DFT-PBEsol run on Pb₇S₅Te₂ (No. 12), uniaxial strain ε = +0.75% along [010] finished: distance from sulfur to the furthest atom in its first coordination sphere = 3.073 Å, mean transverse strain ε_trans = -0.247 %
DFT (LDA) run on STeZn₂ (No. 156) finished: directionally averaged hole effective mass (harmonic mean) = 0.223 m₀
DFT-PBEsol run on AgCuO₄ (No. 38), under an applied pressure of 7.5 GPa finished: distance from silver to the furthest atom in its first coordination sphere = 2.158 Å, relative volume change = -7.402 %
PBE+U run on Cd₃Se₂Te₂Zn (No. 156) (remark: doubtful: the gap is so narrow that the bands may be crossed or inverted) finished: calculated minimum direct band gap = 0.034 eV
DFT (LDA) run on CGeSi₂ (No. 156), +1% biaxial strain in (0001), no Poisson relaxation finished: D(E) averaged from about 0.4 eV below to about 0.4 eV above E_F = 0.173 states/eV per atom
DFT-PBE run on Hf₃N₂Zr (No. 38), +1.5% biaxial strain in (100), no Poisson relaxation finished: D(E) averaged from about 0.2 eV below to about 0.2 eV above E_F = 0.444 states/eV per atom, mean biaxial stress (tension positive) = 6.300 GPa
PBE+D3(BJ) run on AlAsGa₃P₃ (No. 8) finished: calculated minimum direct band gap = 1.577 eV
EAM (force field) run on AgCu₂Ni (No. 164) finished: lowest zone-centre optic mode frequency (negative when imaginary) = 51.86 1/cm
SevenNet-0 (machine-learned potential) run on NaAuRe2O8 (I-4) (remark: without LO-TO splitting) finished: top zone-centre optical mode = 910 1/cm
rev-vdW-DF2 run on HgS (No. 63) finished: ρ = 8.640 g/cm³, mean nearest-neighbor separation = 2.678 Å, unit-cell edge length a = 3.752 Å, cell parameter along the b axis = 12.52 Å, c-axis length = 3.809 Å, average distance from the Hg site to its 5 nearest neighbors = 2.717 Å [experimental value: HgS (trigonal, red, P3121): density = 8.1 g/cm³ (293 K)]
BLYP run on GeHfO₈Si₂ (No. 156), under an applied pressure of 4.5 GPa finished: directionally averaged hole effective mass (harmonic mean) = 1.681 m₀
MACE-MPA-0 (machine-learned potential) run on Al₂AsSb (No. 115) finished: single-crystal elastic constant C44 = 38.31 GPa, isotropic Poisson ratio (VRH) = 0.297, empirical-model Hv = 4.272 GPa, longitudinal wave velocity of the polycrystalline aggregate = 4.983 km/s, polycrystalline shear wave velocity = 2.677 km/s, elastic Debye temperature θ_D = 299.0 K
DFT-PBE run on CoFeO₆Pb₂ (No. 225) finished: magnetic moment per atom = 0.5 μ_B/atom
PET-MAD-S 1.6 (machine-learned potential) run on HfNW (No. 8) finished: Hill-averaged shear modulus G_H = 117.4 GPa, Young's modulus E in the Hill approximation = 306.7 GPa, isotropic Poisson ratio (VRH) = 0.307, longitudinal wave velocity of the polycrystalline aggregate = 5.206 km/s, polycrystalline shear wave velocity = 2.749 km/s, elastic Debye temperature θ_D = 385.1 K
DFT-PBEsol run on BaCuSnO4 (I4mm), at 10 GPa (remark: doubtful) finished: D(E) averaged from about 0.2 eV below to about 0.2 eV above E_F = 0.140 states/eV per atom
hybrid DFT (HSE06) run on NiClI, sheet, +2.4% biaxial strain in its plane (remark: doubtful) finished: VBM depth below vacuum = 5.9 eV